Calculated properties

According to SevenNet-0 (machine-learned potential), Pb2ZrTiO6 [P4mm] has a total energy with respect to the Pmm2 structure of -9.29 meV atom⁻¹.

At the GGA-PBEsol level, orthorhombic ditantalum pentoxide [Cmmm] shows a total energy with respect to the Pmm2 structure of -29.72 meV atom⁻¹.